Within DFT-HSE06, PbFCl-type strontium fluoroiodide is found to have a calculated E_g^dir of 5.53 eV.
Within DFT-r2SCAN, Zn3RuO4 in I4/mmm is found to have a density ρ of 7.56 g/cm3, a decomposition energy (negative if stable) of 321 meV/atom and a cohesive energy E_c of 3.89 eV per atom.
Within DFT-HSE06, copper cobaltite in I41/amd is found to have a cell volume per atom of 9 Å³/atom.
Within r2SCAN+rVV10, Ag2In2Te3S in C2 is found to have a B_0 of 45 GPa.
Within DFT-r2SCAN, the (110) surface of Mn4CoGe in P42/mmc is found to have a work function of 4.4 eV.
CoGe7 in P-3m1 was studied in DFT-r2SCAN, where its enthalpy of formation equals 0.0 eV per atom.
The (100) surface of Ti6CrFe5N2 in Imma was studied in DFT-r2SCAN, where its surface energy equals 2.6 J m⁻².
Within DFT-HSE06, Sr2IrO5 in P21/c is found to have a net magnetization of 0.0 μ_B/atom.